Q: What does DFT-r2SCAN give for S at the Σ5 (210)[001] symmetric tilt grain boundary in bcc Mo (substituting on the most compressed Mo site, one solute atom per 0.89 nm²) (remark: this method missed its lab check)?
A: The solute binding energy relative to a substitutional site in bulk Mo, negative if bound is -1.12 eV.

Q: What does B3LYP-D4/C-PCM give for the breaking of the silicon-silicon bond in Si(SiH$_3$)$_2$F-SiH$_3$ (a molecular model of silicon) by HF under aqueous conditions (extra explicit waters: 3, etchant: 1 M, mechanism: associative) (remark: this method missed its lab check; the vibrations don't confirm a saddle)?
A: The Gibbs free energy rise ΔG (25 °C, between the two barrier-defining points of ωB97M-V) is 113.1 kJ mol⁻¹.

Task: estimate the transition-state theory on rev-vdW-DF2//r2SCAN+rVV10 result for trichloro(cyclopentadienyl)hafnium adsorbed on native copper oxide modeled as Cu$_2$O(100) with 5.6 bridging OH nm⁻² (1.43 nm² periodic slab, gas held at 10 Pa) (remark: not checked against measurements; includes a rearrangement of the surface).
Answer: log10 of the equilibrium fractional coverage by the intact molecule at 250 °C, ignoring reactions -5.1

Q: What does BEEF-vdW on rev-vdW-DF2 geometries give for an ordered monolayer of the aminosilane C22H49NSi (O-H* + R-SiMe2(NMe2) → O-SiMe2R* + HNMe2, R = octadecyl) on hydroxyl-terminated α-Al$_2$O$_3$(0001) (bridging OH, 15.3 nm⁻²) (2.56 molecules/nm², 2 per cell) (remark: not checked against measurements)?
A: The per-molecule reaction energy ΔE$_r$ (from the uncoated surface and gaseous reactant, ΔE$_r$ < 0 favorable) is -1.17 eV.

Task: estimate the RPBE ΔSCF on r2SCAN+rVV10 geometries result for a Cl atom (bonded to 3 W of the surface) of reacted ClF3 (split into Cl (on W) and 3 × F (on W)) on bare (110)-oriented tungsten surface (adsorbate coverage of 0.88 per nm²) (remark: its lab check passed, but had no case like this; other products may be lower).
Answer: binding energy of the Cl 2p3/2 photoemission line (zero at the Fermi level, calibrated using one measured line) 199.67 eV

Q: What does PBE0-D3(BJ)//ωB97X-D3(BJ) give for the gas-phase dissociative electron attachment e⁻ + InMe2(OCH2CF3) → InMe2⁻ + OCH2CF3 (remark: not checked against measurements)?
A: The 0 K thermochemical limit for the reaction is 2.34 eV.

Q: What does DFT-r2SCAN give for aluminum-doped HfO$_2$ in the polar Pca2_1 phase, Al on 12.5% of cation sites with compensating V_O on 3.12% of O sites (single-domain (111) epitaxial film at -2% in-plane biaxial strain, single Hf$_{28}$Al$_4$O$_{62}$ SQS, 1 ∥ long axis, 3 ∥ polarization defined relative to the fluorite phase) (remark: not checked against measurements; a more distorted form of the stress-free polar phase is lower)?
A: The e33 is -2.05 C/m2, the e31 is -1.37 C/m2, the e32 is -1.33 C/m2, the e15 is 0.07 C/m2 and the e24 is 0.87 C/m2.

Task: estimate the ωB97M-V//ωB97X-D3(BJ) result for the electron-attachment-induced cleavage of vapor-phase MoOS into neutral MoS and the atomic oxygen anion (remark: not checked against measurements).
Answer: 0 K thermochemical limit for the reaction 4.70 eV

Q: What does DFT-r2SCAN give for Ga on Be's site in wurtzite BeO (space group P63mc) (charge +1)?
A: The Ga displacement from the ideal lattice site is 0.02 Å.

Task: estimate the DFT-HSE06 result for the Σ13 (431)[-111] symmetric tilt grain boundary in diamond-cubic C (remark: not checked against measurements).
Answer: excess energy of the grain boundary per unit area 3.564 J m-2

Task: estimate the ωB97X-D3(BJ) result for gaseous SbF3 (name: antimony trifluoride).
Answer: distance from central Sb to ligand F 1.888 Å and F–Sb–F angle 95 deg

Task: estimate the DFT-r2SCAN result for interstitial F in Pd$_2$Si (dipalladium silicide) (space group #189) (lowest-energy site, F coordinated by 1 Si).
Answer: partial charge on fluorine from Bader analysis -0.90 e and Bader atomic volume of fluorine 10.0 Å³

Task: estimate the optB88-vdW//rev-vdW-DF2 result for IrAl(110) slab with Al/Ir termination carrying adsorbed Al(CH$_3$CH(CH$_2$)CH$_3$)F$_2$ (remark: the same calculation in rev-vdW-DF2 missed its lab check on binding energies).
Answer: ΔG of adsorption at 200 °C and a pressure of 10 Pa, harmonic adsorbate model -0.92 eV, ΔG of adsorption at 300 °C and a pressure of 10 Pa, harmonic adsorbate model -0.63 eV and ΔG of adsorption at 400 °C and a pressure of 10 Pa, harmonic adsorbate model -0.34 eV

Task: estimate the DFT-r2SCAN result for a Zn atom (bonded to 4 O; 3.48 Å from the defect) at an O vacancy (charge +2; the missing O was bonded to 1 In and 2 Ga; nearest metals Ga at 2.2 Å, In at 2.3 Å, Ga at 2.4 Å, Ga at 3.4 Å and Zn at 3.5 Å) in non-crystalline In–Ga–Zn oxide with [In]:[Ga]:[Zn] = 2:3:1 (remark: not checked against measurements; a learned potential made the glass; without the cell's charged background, about 0.2 eV higher per unit of positive charge; with the core hole its sign may differ).
Answer: Zn 1s XPS binding energy shift (initial-state approximation) referenced to the mean of all Zn sites in the defect-free film -0.23 eV and ΔE$_B$(Zn 1s, initial state) with respect to the same site in the defect-free cell 0.07 eV

Q: What does r2SCAN-D4//ωB97X-D3(BJ) give for ion-pair production in the gas phase (e + NiBr(NH$_2$) → Ni(NH$_2$)⁺ + Br⁻ + e) (remark: not checked against measurements)?
A: The 0 K thermochemical limit for the reaction is 8.15 eV.

Q: What does ωB97M-V/SMD//B3LYP-D4 give for the first transition state in the aqueous cleavage of the Ga-N bond of Ga(OH)2(H2O)-NHGa(OH)2(H2O) (a cluster model of GaN) by H2PO4⁻ (3 further explicit waters, etchant at 1 mol/L, a path on which the metal first binds the new group; at this point: Ga-O forms)?
A: The Wiberg bond index of the Ga–N bond to the leaving group is 0.53, the central Ga atomic charge (IAO) is 1.34 e, the leaving-nitrogen IAO charge is -0.95 e and the Ga-O Wiberg bond order (forming bond) is 0.13.

Task: estimate the r2SCAN on r2SCAN+rVV10 geometries result for a C atom (in C5H9O2; bonded to H and 2 C) of reacted acetylacetone (enol) (turned into C5H9O2 (with H from the slab, on Si)) on dimerized Si(100) (2×1) with a monolayer of H, one on each dimer atom (adsorbate coverage of 0.85 per nm²) (remark: other products may be lower).
Answer: Q$_{Bader}$ of C (ground state) -0.04 e, Q$_{Bader}$ of C (final state, incl. core-hole charge) -1.25 e and increase in the adsorbate's Bader electron population with the core hole (an overestimate of the charge transfer) 0.12

Task: estimate the DFT-r2SCAN result for an O atom (bonded to 1 In, 1 Ga and 2 Zn; to 1 In, 1 Ga and 1 Zn without the defect; 2.86 Å from the defect) at interstitial H (charge -1; as H on metal; nearest metals Zn at 1.7 Å, In at 2.0 Å, Ga at 2.5 Å, Zn at 3.0 Å and In at 3.1 Å) in amorphous In-Ga-Zn oxide (In:Ga:Zn = 4:2:3) (remark: not checked against measurements; a learned potential made the glass; usually not the lowest form at this charge; includes a lasting rearrangement of the glass; without the cell's charged background, about 0.2 eV higher per unit of positive charge; with the core hole its sign may differ).
Answer: O 1s XPS binding energy shift (initial-state approximation) referenced to the mean of all O sites in the defect-free film 0.04 eV and ΔE$_B$(O 1s, initial state) with respect to the same site in the defect-free cell 0.24 eV

Q: What does scalar-relativistic r2SCAN give for the Be–B pair (neutral atoms, isolated) (lowest-lying state found, measured from the free-atom dissociation limit) (remark: not checked against measurements)?
A: The E$_{int}$ at R = 1.2 Å is 3.159 eV, the E$_{int}$ at R = 1.3 Å is 1.077 eV, the E$_{int}$ at R = 1.4 Å is -0.227 eV and the E$_{int}$ at R = 1.5 Å is -0.980 eV.

Task: estimate the DFT-r2SCAN result for wurtzite Al$_{0.83}$Sc$_{0.17}$N doped with 8.33% Ga on the cation sites (fully relaxed, single Al$_{36}$Sc$_8$Ga$_4$N$_{48}$ SQS).
Answer: static k value perpendicular to the c-axis at fixed strain 8.80 and static relative permittivity ε$_r$ along c at constant strain 10.99

Q: What does r2SCAN-D4//ωB97X-D3(BJ) give for gaseous ZrF2Cl (name: chlorodifluorozirconium) (remark: not checked against measurements)?
A: The IE_ad is 7.85 eV, the vertical first electron affinity is 0.89 eV, the adiabatic electron affinity (AEA) is 0.94 eV and the vertical detachment energy (VDE) of the anion is 1.00 eV.

Task: estimate the PBE0-D3(BJ) result for the gas-phase reaction ZnCl2(NHMe2) → ZnCl2 + HNMe2 (remark: not checked against measurements).
Answer: bond-breaking enthalpy at 298 K 100.6 kJ mol⁻¹ and reaction entropy at a temperature of 298 K and a pressure of 1 bar 136 J/(mol K)

Q: What does r2SCAN+rVV10 give for a Si atom (in C2H7NSi; bonded to H and N, and to O of the surface) of the adsorbed product of the step O-SiH(NMe2)2* + H → O-SiH(NMe2)* + HNMe2 (earlier: SiH(NMe2)3 binds at O-H and loses NMe2 as HNMe2) on low-cristobalite SiO$_2$ (101) facet terminated by single silanols at 4.9/nm² (adsorbate coverage of 0.61 per nm²) (remark: the product may have lower forms)?
A: The d(Si–H) is 1.49 Å, the d(Si–N) is 1.75 Å, the interatomic distance of the Si-O bond (adsorbate to substrate) is 1.63 Å and the height above the topmost non-hydrogen atom of the adsorbate-free surface is 1.6 Å.

Task: estimate the B3LYP-D4/C-PCM with no outer waters result for [HfCl(OH)$_4$(H$_2$O)]⁻(aq) (octahedrally coordinated, singlet spin state).
Answer: O–H bond length of the H with the most positive partial charge 0.971 Å, ZPVE 191.8 kJ mol⁻¹ and coordination number of the Hf center 6

Task: estimate the DFT (LDA) result for a 4-layer stack of MoSe2 in AbA CaC AcA CaC stacking (sites lettered from the bottom, anions in capitals) (remark: not checked against measurements).
Answer: change in average atomic-site electrostatic potential from layer 1 to layer 2 (numbered from the bottom up) 78.7 mV, change in average atomic-site electrostatic potential from layer 2 to layer 3 (numbered from the bottom up) 1.0 mV and change in average atomic-site electrostatic potential from layer 3 to layer 4 (numbered from the bottom up) -13.6 mV

Q: What does r2SCAN+rVV10 give for initially bare Al(110), after adsorbing 8.9 O per nm² (0.90 nm² cell) (remark: a rebuilt layer, which a real surface needn't reach)?
A: The broken backbonds per supercell is 23.

Task: estimate the DFT-r2SCAN result for the Cl-containing symmetric tilt CSL boundary Σ13 (320)[001] in fcc-Cu (GB solute coverage = 1.45 atoms nm⁻²) (remark: this method missed its lab check).
Answer: segregation energy at the most stable site, relative to the most stable site in bulk Cu (negative = bound) -1.00 eV

Task: estimate the a collision-limit estimate on CCSD(T)//PBE0-D3(BJ) result for the gas-phase reaction InH2(NMe2) → InH(NMe2) + H (remark: not checked against measurements).
Answer: upper bound on log10(k∞/s⁻¹) at 200 °C -16.5, upper bound on log10(k∞/s⁻¹) at 300 °C -10.7 and upper bound on log10(k∞/s⁻¹) at 400 °C -6.6

Q: What does rev-vdW-DF2 give for the reaction cyclo[CH(SiCl2)CHCHCHCH]* → cyclo[CH(SiCl)CHCHCHCH]* + Cl* on Si-terminated Mo3Si(110) (remark: not checked against measurements)?
A: The surface reaction energy ΔE, each adsorbate in its own cell is 0.33 eV.

Task: estimate the harmonic transition-state theory on RPBE//rev-vdW-DF2 result for the reaction W(CH3C(CH2)(CH3)N)((CH3)3CN)(N(CH3)2)2* → W((CH3)3CN)(N(CH3)2)2* + CH3C(CH2)(CH3)N* on Si-terminated tetragonal WSi2(112).
Answer: log10 k$_{fwd}$ (s⁻¹) at 200 °C -7.4, log10 k$_{fwd}$ (s⁻¹) at 300 °C -4.0, log10 k$_{fwd}$ (s⁻¹) at 400 °C -1.6 and lg(k$_{rev}$/s⁻¹) at 300 °C, site-normalised, unit coverages -17.2

Task: estimate the ωB97X-D3(BJ) result for gaseous Sn(allyl)2 (name: bis(allyl)tin).
Answer: ZPE 3.825 eV

Q: What does PBEsol ΔSCF on r2SCAN+rVV10 geometries give for a surface Ru atom (bonded to 6 Al and 4 Ru, and to Br of the adsorbate; 0.1 Å above the adsorbate-free surface's top heavy atom; one of 4 alike) beside intact adsorbed TiBr4 on bare RuAl(110) (coverage 1.00 per nm²) (remark: its lab check passed, but had no case like this; partly dissociated, with a bond stretched by over 18%; its calibration, in a metal, may not carry over; at best metastable, as a reacted form is lower)?
A: The binding energy of the Ru 3d5/2 photoemission line (zero at the Fermi level, calibrated using one measured line) is 278.67 eV.